Simulation summary

formula & symmetry & functional & lowest ω_opt(Γ) (< 0 if imaginary) [cm^-1] \\
\hline
Zn3SSeTe & Imm2 & PBEsol & 55.19 \\